{"compound": "short-circuited capacitor of tetragonal P4mm PbZr₀.₅Ti₀.₅O₃(001) with O-terminated RuO₂(101) electrodes", "system": "11 cation planes thick, ending in (Zr,Ti)O2, ordered alloy, rutile RuO2 strained to fit the film, abrupt single-domain model", "method": "r²SCAN+rVV10", "remark": "not checked against measurements; the electrode is strained by up to 5.5%; an electrode reconstructed; sensitive to spin", "electric displacement field at the center of the film [μC/cm²]": 63.0}
{"compound": "(001)-oriented tetragonal P4mm BaTiO₃ sandwiched between SrO-terminated SrRuO₃(001) (bottom) and Au(001) (top), with the electrodes shorted", "system": "TiO₂-ended film 17 cation planes thick, cubic perovskite SrRuO₃ and fcc Au in-plane matched to the film, abrupt single-domain, down-polarized state reached by spontaneous switching from up", "method": "r²SCAN+rVV10", "remark": "not checked against measurements; sensitive to the k-mesh; a band edge is near the Fermi level in r2SCAN+rVV10, so carriers may spill into the film", "electric displacement field at the center of the film [μC/cm²]": 33.3}
{"compound": "MFM capacitor of tetragonal (P4mm) PbZr₀.₅Ti₀.₅O₃ (001) with its Co-terminated CoAl(001) top and bottom electrodes shorted", "system": "17 cation planes thick, ending in (Zr,Ti)O2, ordered alloy, CsCl-type CoAl strained to fit the film, abrupt single-domain model", "method": "r²SCAN+rVV10", "remark": "not checked against measurements; sensitive to spin; a band edge is near the Fermi level in r2SCAN+rVV10, so carriers may spill into the film", "electric displacement field at the center of the film [μC/cm²]": 73.6}